First-principles data

C2H6 adsorbed on bare monoclinic HfO2(-111), coverage 0.76 per nm², intact / ωB97M-V//r²SCAN+rVV10 / adsorption energy (negative if bound) -0.45 eV
Al(NMe2)3 adsorbed on Si(100)-(2×1), with one OH and one H on each dimer, and every OH on the same side of the row, coverage 0.85 per nm², intact / RPBE-D3//r²SCAN+rVV10 (remark: not checked against measurements; counts from the monomer, though the vapour can be largely dimers; at best metastable, as a reacted form is lower in r2SCAN+rVV10) / adsorption energy (negative if bound) -1.30 eV
(3-aminopropyl)triethoxysilane adsorbed on bare Ru(0001), coverage 0.63 per nm², intact / r²SCAN+rVV10 (remark: this method missed its lab check) / adsorption energy (negative if bound) -2.82 eV
AlHMe2 adsorbed on α-cristobalite SiO2(101) with 4.9 single silanols per nm², coverage 0.61 per nm², intact / ωB97M-V//r²SCAN+rVV10 (remark: the same calculation in r2SCAN+rVV10 missed its lab check; counts from the monomer, though the vapour can be largely dimers) / adsorption energy (negative if bound) -1.25 eV
MoF6 adsorbed on β-Si3N4(0001) with 6.0 OH and 6.0 NH per nm², coverage 0.67 per nm², intact / rev-vdW-DF2//r²SCAN+rVV10 (remark: not checked against measurements; the surface is metastable, as it has a lower form; a bond of the surface opens) / adsorption energy (negative if bound) -0.28 eV
N2 on Mo(111) / RPBE//rev-vdW-DF2 (remark: the same calculation in rev-vdW-DF2 missed its lab check) / adsorption energy (negative if bound) -0.43 eV / formation energy (against NH3(g) and H2(g)) 1.18 eV
RuO4 adsorbed on bare amorphous InGaZnO4, coverage 0.86 per nm², intact / ωB97M-V//r²SCAN+rVV10 (remark: not checked against measurements; one small patch, and a learned potential made the glass) / adsorption energy (negative if bound) -0.80 eV
CO adsorbed on amorphous Al2O3 with 7.2 OH per nm², coverage 0.90 per nm², intact / r²SCAN+rVV10 in VASP (remark: not checked against measurements; one small patch, and a learned potential made the glass; the surface is metastable, as it has a lower form) / adsorption energy (negative if bound) -0.41 eV
Cl adsorbed on the clean m-WO3(001) surface, coverage 0.92 per nm² / r²SCAN+rVV10 (remark: not checked against measurements) / adsorption energy (negative if bound) -0.67 eV / adsorption energy (against half a free Cl2 molecule) 0.64 eV
Ti(CH3)Cl3 adsorbed on the Si-terminated C54 TiSi2(111) surface / rev-vdW-DF2 (remark: this method missed its lab check; some starts fell apart, so it may be short-lived) / adsorption energy (negative if bound) -1.11 eV / formation energy (against Ti(s), CH4(g), HCl(g) and H2(g)) -4.04 eV
AlMe2Cl adsorbed on a free monolayer of h-BN, coverage 0.74 per nm², intact / r²SCAN+rVV10 (remark: not checked against measurements; counts from the monomer, though the vapour can be largely dimers) / adsorption energy (negative if bound) -0.61 eV
BCl3 adsorbed on Co(0001) / rev-vdW-DF2 (remark: this method missed its lab check) / adsorption energy (negative if bound) -1.29 eV / formation energy (against HCl(g), BH3(g) and H2(g)) -3.71 eV
Al/Sc-terminated Al3Sc(111) with adsorbed CH3NH2 / optB88-vdW//rev-vdW-DF2 (remark: the same calculation in rev-vdW-DF2 missed its lab check) / adsorption energy (negative if bound) -1.19 eV / formation energy (against CH4(g), NH3(g) and H2(g)) -0.16 eV
H2 adsorbed on Rh(111) precovered with 11.9 O per nm², 1.01 nm² cell / r²SCAN+rVV10//rev-vdW-DF2 (remark: the same calculation in rev-vdW-DF2 missed its lab check on clean surfaces; the slab's lower magnetic state isn't used) / adsorption energy (negative if bound) -0.31 eV
CF2 adsorbed on a free monolayer of MoS2, coverage 0.72 per nm², intact / RPA@PBEsol//r²SCAN+rVV10 (remark: not checked against measurements) / adsorption energy (negative if bound) -0.05 eV
BMe3 adsorbed on bare cubic TaN(100), distorted, coverage 0.65 per nm², intact / rev-vdW-DF2 (remark: the same calculation in r2SCAN+rVV10 missed its lab check; the thin slab distorts; the surface is metastable, as it has a lower form) / adsorption energy (negative if bound) -1.14 eV
Ta(NMe2)5 adsorbed on chlorinated rutile TiO2(110), with 2.6 terminal Cl and 2.6 bridging Cl per nm², coverage 0.87 per nm², intact / HSE06-D3//r²SCAN+rVV10 (remark: not checked against measurements; its spin isn't that in which it was relaxed; the program warned about an electronic state; the gap nearly closes, so it's sensitive to the cell and method; depends on the slab's thickness) / adsorption energy (negative if bound) -1.22 eV
otherwise bare TiN(100) slab with adsorbed methanol, coverage 0.86 per nm², intact / rev-vdW-DF2 (remark: the same calculation in r2SCAN+rVV10 missed its lab check; the program warned about an electronic state) / adsorption energy (negative if bound) -0.73 eV
EtOH adsorbed on bare rutile SnO2(110), coverage 0.78 per nm², intact / rev-vdW-DF2//r²SCAN+rVV10 (remark: depends on the slab's thickness) / adsorption energy (negative if bound) -1.76 eV
CH3C(CH2)CH3 adsorbed on Al/Co-terminated CoAl(110) / rev-vdW-DF2 (remark: this method missed its lab check) / adsorption energy (negative if bound) -1.22 eV / formation energy (against CH4(g) and H2(g)) 2.07 eV
SiH4* on Si-terminated PtSi(011) (setting with b < a < c) / RPBE//rev-vdW-DF2 (remark: the same calculation in rev-vdW-DF2 missed its lab check) / adsorption energy (negative if bound) 0.13 eV
Mo(CO)6 on the fully Si–OH terminated 4H-SiC(0001) surface, coverage 1.02 per nm², intact / rev-vdW-DF2//r²SCAN+rVV10 (remark: not checked against measurements; an idealized termination) / adsorption energy (negative if bound) -0.32 eV
CH3CHNCH3(ads) on RuAl(100) with Al termination / RPBE//rev-vdW-DF2 (remark: the same calculation in rev-vdW-DF2 missed its lab check) / adsorption energy (negative if bound) -0.52 eV / formation energy (against CH4(g), NH3(g) and H2(g)) 3.29 eV
SiH2(NHtBu)2 adsorbed on bare Cu(111), coverage 0.67 per nm², intact / vdW-DF2 (remark: the same calculation in r2SCAN+rVV10 missed its lab check) / adsorption energy (negative if bound) -0.69 eV
SiBr(CH3)3 on W(110) / r²SCAN+rVV10//rev-vdW-DF2 (remark: the same calculation in rev-vdW-DF2 missed its lab check) / adsorption energy (negative if bound) -0.89 eV / formation energy (against CH4(g), SiH4(g), HBr(g) and H2(g)) -1.21 eV
ZrCp(NMe2)3 adsorbed on AlN(0001), with NH2 on three in four of the top Al atoms and NH3 on the rest, coverage 1.00 per nm², intact / RPBE-D3//r²SCAN+rVV10 (remark: not checked against measurements; the slab has an unscreened polarization field) / adsorption energy (negative if bound) -0.80 eV
C2H2* on Si-terminated IrSi(011) (setting with b < a < c) / r²SCAN+rVV10//rev-vdW-DF2 (remark: the same calculation in rev-vdW-DF2 missed its lab check) / adsorption energy (negative if bound) -2.60 eV / formation energy (against CH4(g) and H2(g)) 2.31 eV
XeF2 adsorbed on hydroxylated bixbyite Y2O3(111), with 3.1 bridging OH per nm², coverage 0.52 per nm², intact / ωB97M-V//r²SCAN+rVV10 (remark: not checked against measurements; at best metastable, as a reacted form is lower in r2SCAN+rVV10) / adsorption energy (negative if bound) -0.62 eV
H2O adsorbed on the (010) surface of ScSi with mixed Sc/Si termination (lattice parameters c < a < b) / RPBE//rev-vdW-DF2 (remark: the same calculation in rev-vdW-DF2 missed its lab check) / adsorption energy (negative if bound) -0.51 eV
F adatom on GaN(0001) with 0.75 ML NH2 and 0.25 ML NH3 (per top-layer Ga atom), coverage 0.95 per nm² / ωB97M-V//r²SCAN+rVV10 (remark: not checked against measurements; the slab has an unscreened polarization field; at best metastable, as a reacted form is lower in r2SCAN+rVV10) / adsorption energy (negative if bound) -1.67 eV / adsorption energy (against half a free F2 molecule) -0.85 eV
CH3CCH adsorbed on Al-terminated γ-TiAl(110) / r²SCAN+rVV10//rev-vdW-DF2 (remark: the same calculation in rev-vdW-DF2 missed its lab check; the slab's lower magnetic state isn't used) / adsorption energy (negative if bound) -2.64 eV / formation energy (against CH4(g) and H2(g)) 2.67 eV
atomic Cl adsorbed on Al-terminated θ-CuAl2(001) precovered with 3.4 CH3CH(CH2)CH3 per nm², 1.46 nm² cell / rev-vdW-DF2 (remark: this method missed its lab check on clean surfaces; the surface itself rearranges) / adsorption energy (negative if bound) -3.89 eV / change in adsorption energy from the clean surface (positive if weaker) 0.01 eV